Crystal & Method & Remark & Result \\
\hline
Si$_{32}$Mg$_{5.2}$O$_{50.3}$N$_{12.6}$ glass & r²SCAN+rVV10 & a learned potential made the glass & ⟨Z*⟩ of Mg 2.03 e; ⟨Z*⟩ of N -2.03 e; ⟨Z*⟩ of O -1.72 e; ⟨Z*⟩ of Si 3.16 e \\
amorphous Zn64In36 oxide & r²SCAN+rVV10 & a learned potential made the glass & ⟨Z*⟩ of In 3.18 e; ⟨Z*⟩ of O -2.12 e; ⟨Z*⟩ of Zn 2.11 e \\
Hf$_{25.8}$Al$_{6.3}$La$_{2.8}$O$_{65.2}$ glass & r²SCAN+rVV10 & a learned potential made the glass & ⟨Z*⟩ of Al 2.98 e; ⟨Z*⟩ of Hf 4.90 e; ⟨Z*⟩ of La 4.32 e; ⟨Z*⟩ of O -2.41 e \\
Si$_{27.7}$Zr$_{5.7}$O$_{66.7}$ glass & r²SCAN+rVV10 & a learned potential made the glass & ⟨Z*⟩ of O -1.73 e; ⟨Z*⟩ of Si 3.31 e; ⟨Z*⟩ of Zr 4.31 e \\
amorphous Hf72Si19Zr9 oxynitride with 50% N & r²SCAN+rVV10 & a learned potential made the glass & ⟨Z*⟩ of Hf 4.84 e; ⟨Z*⟩ of N -3.12 e; ⟨Z*⟩ of O -2.59 e; ⟨Z*⟩ of Si 3.42 e; ⟨Z*⟩ of Zr 4.94 e \\
In$_{22.6}$Si$_{10.4}$Sn$_{4.1}$O$_{62.9}$ glass & r²SCAN+rVV10 & a learned potential made the glass & ⟨Z*⟩ of In 3.25 e; ⟨Z*⟩ of O -1.97 e; ⟨Z*⟩ of Si 3.27 e; ⟨Z*⟩ of Sn 3.90 e \\
Al$_{20.3}$K$_{11}$Si$_{7.1}$Sr$_{5.7}$O$_{55.8}$ glass & r²SCAN+rVV10 & a learned potential made the glass & ⟨Z*⟩ of Al 2.46 e; ⟨Z*⟩ of K 1.17 e; ⟨Z*⟩ of O -1.74 e; ⟨Z*⟩ of Si 2.95 e; ⟨Z*⟩ of Sr 2.35 e \\
Zr$_{20.1}$Al$_{11.6}$Hf$_{3.5}$O$_{64.7}$ glass & r²SCAN+rVV10 & a learned potential made the glass & ⟨Z*⟩ of Al 3.03 e; ⟨Z*⟩ of Hf 4.98 e; ⟨Z*⟩ of O -2.35 e; ⟨Z*⟩ of Zr 4.96 e \\